Simulation summary

## orthorhombic SrPd5Ga2 (Immm), +1.2% biaxial strain in the (100) plane
DFT (r2SCAN) results
density of states within about 0.2 eV of the Fermi level: 0.293 states/eV per atom
energy relative to the unstrained cell: 2.828 meV/atom
mean in-plane stress, positive in tension: 2.026 GPa

## monoclinic SrZrBiSbO8 (Cm)
DFT (PBEsol) results
mean electron effective mass: 0.30 m_e

## orthorhombic BaSnS3 (Cmcm)
AM05 results
remark: doubtful: it includes the strain energy of another functional's geometry
formation energy: -1.02 eV/atom

## tetragonal La2Pd3CuAl4 (P-4m2)
DFT (r2SCAN) results
remark: doubtful
density of states within about 0.2 eV of the Fermi level: 0.651 states/eV per atom

## tetragonal Hf2GeSiO8 (I-4), +1.5% biaxial strain in the (001) plane
DFT (PBEsol) results
remark: doubtful
hole mass (harmonic mean over directions): 2.837 m_e

## rutile VO2 (P42/mnm), +1.5% uniaxial strain along [110], other dimensions held
DFT (PBEsol) results
density of states within about 0.2 eV of the Fermi level: 0.515 states/eV per atom
spin polarisation near the Fermi level: 83.80 %
largest spin moment on one atom: 0.817 μB
energy relative to the unstrained cell: 3.385 meV/atom
uniaxial stress, positive in tension: 7.454 GPa

## tetragonal Rh8Co (I4/mmm), at 8 GPa
DFT (r2SCAN) results
net magnetic moment: 0.26 μB/atom

## orthorhombic Lu2Rh5B4 (Fmmm)
DFT (r2SCAN) results
lattice constant a: 5.389 Å
lattice constant b: 9.548 Å
lattice constant c: 11.27 Å
density: 10.40 g/cm³
mean distance to the nearest neighbour: 2.268 Å

## rhombohedral PbNiC2O6 (R-3m), at 5 GPa
hybrid DFT (HSE06) results
net magnetic moment: 0.20 μB/atom

## tetragonal ZrNiAuSi2 (I-4m2)
DFT (r2SCAN) results
density: 8.766 g/cm³
mean distance to the nearest neighbour: 2.461 Å
lattice constant a: 3.850 Å
lattice constant c: 10.30 Å
mean distance from the Au site to its 4 nearest neighbours: 2.403 Å

## trigonal NbTi2SSe5 (P3m1)
r2SCAN+rVV10 results
formation energy: -1.24 eV/atom

## tetragonal Hg7Cu (I4/mmm)
hybrid DFT (HSE06) results
calculated band gap: 0.00 eV

## tetragonal AgCu2AsSe4 (I-42m), on the lattice of AgCu2SbSe4
hybrid DFT (HSE06) results
remark: doubtful
calculated smallest direct gap: 0.510 eV

## monoclinic Cu4SiGeTe6 (Cm), -0.8% biaxial strain in the (100) plane
hybrid DFT (HSE06) results
density of states within about 0.4 eV of the Fermi level: 0.088 states/eV per atom
energy relative to the unstrained cell: 1.181 meV/atom
mean in-plane stress, positive in tension: -0.895 GPa

## rhombohedral Nb2GeSe2 (R-3m)
rev-vdW-DF2 results
density of states within about 0.2 eV of the Fermi level: 0.571 states/eV per atom

## rhombohedral PdNi3GeSi3 (R3), -2% uniaxial strain along [11-20]
DFT (PBEsol) results
density of states within about 0.2 eV of the Fermi level: 0.357 states/eV per atom
energy relative to the unstrained cell: 1.673 meV/atom
uniaxial stress, positive in tension: -2.200 GPa